DFT results

MoSTe [P-6m2, No. 187], bromine substituting for tellurium, on 1 of 8 sublattice sites by BEEF-vdW (remark: doubtful: this method may have relaxed the cell to another structure than the given one) -> net spin moment of the cell 0.321 μB, largest spin moment on one atom 0.069 μB
Co3CuRu(11-20) [R3m, No. 160], 6.3 Å slab by PBEsol -> work function 4.60 eV
CdLiMgScTe4 [C2, No. 5] by r²SCANh (remark: doubtful: it includes the strain energy of another functional's geometry) -> energy of mixing from LiCd2ScTe4 and LiMg2ScTe4 in the I-42m structure 0.218 meV/atom
Li2MnScSe4 [P2/m, No. 10], sulfur substituting for selenium (next to 3 Li, 2 Mn and 1 Sc), on 1 of 16 sublattice sites by HISS -> net spin moment of the cell 16 μB, largest spin moment on one atom 4.298 μB
CoO6Sr2Ta [Fm-3m, No. 225], rubidium substituting for strontium, on 1 of 8 sublattice sites by PBEsol (remark: doubtful: two programs disagree under PBEsol) -> net spin moment of the cell 0.334 μB
AlCuSeTe [Cc, No. 9], chlorine substituting for tellurium, on 1 of 8 sublattice sites by HSE06 -> calculated widest gap near the Fermi level 2.003 eV, calculated gap between filled and empty levels 0.000 eV
Ca3Se4Sn [Cmmm, No. 65], neutral calcium self-interstitial, supercell size: 32 atoms, reference: pure elements by PBEsol -> formation energy 1.21 eV
RuV2(10-11) [P-3m1, No. 164], 10.7 Å slab by optB86b-vdW -> density of states within about 0.2 eV of the Fermi level 0.965 states/eV per atom